At the WC level, Pb2SnZnTe4 [P4/mmm] (remark: doubtful: it includes the strain energy of another functional's geometry) shows an E_f of -0.21 eV/atom.
According to SevenNet-l3i5 (machine-learned potential), CdCa2H6 [I4/mmm, tetragonal] (remark: doubtful: it relaxed to a cell whose proportions differ from the given one's by over 8%) has an E_f of -0.24 eV/atom.
According to DFT (r2SCAN), SbGa3S4Te2 [Cm] has an E_f of -0.49 eV/atom.
At the r2SCAN-L level, Pt5InGe [P4/mmm] (remark: doubtful: it includes the strain energy of another functional's geometry) shows an E_f of -0.40 eV/atom.
According to DFT-LDA, LaSc6InN8 [C2/m] (remark: doubtful: it includes the strain energy of another functional's geometry) has an E_f of -1.79 eV/atom.
At the DFT (r2SCAN) level, rhombohedral UGd6O12 (remark: doubtful: it includes the strain energy of another functional's geometry) shows an E_f of -3.79 eV/atom.
At the DFT (r2SCAN) level, Co4Fe3Si [I41/amd, tetragonal] shows an E_f of -0.32 eV/atom.
According to HSE06+D3(BJ), SiS2 [Pa-3, cubic] (remark: doubtful: it includes the strain energy of another functional's geometry) has an E_f of -0.38 eV/atom. Experimentally, SiS2 (Ibam) has a formation enthalpy of -250.6 kJ/mol (298 K).
At the PET-MAD-S 1.6 (machine-learned potential) level, V12GeAs3 [Fm-3] shows an E_f of -0.49 eV/atom.
At the DFT (r2SCAN) level, Al2In3P2Sb3 [R3m, rhombohedral] shows an E_f of -0.29 eV/atom.
According to hybrid DFT (HSE06), Sn2ZnCa4 [R-3m, rhombohedral] (remark: doubtful: it includes the strain energy of another functional's geometry) has an E_f of -0.58 eV/atom.
At the hybrid DFT (HSE06) level, Al5InP5Sb [Cm, monoclinic] (remark: doubtful: it includes the strain energy of another functional's geometry) shows an E_f of -0.54 eV/atom.
At the PET-OMAD-S (machine-learned potential) level, TiHfAsSb [P3m1, trigonal] (P3m1 ordering, 12% unlike pairs) shows an E_f of -0.74 eV/atom.
At the SevenNet-0 (machine-learned potential) level, Cd5Zn3Rb2P2As4 [Fmm2, orthorhombic] shows an E_f of -0.24 eV/atom.
At the WC level, layered double perovskite Bi2CdCs4Cl12 (remark: doubtful: it includes the strain energy of another functional's geometry) shows an E_f of -1.53 eV/atom.
According to optPBE-vdW, Sc3HfZn4 [P4/mmm] has an E_f of -0.34 eV/atom.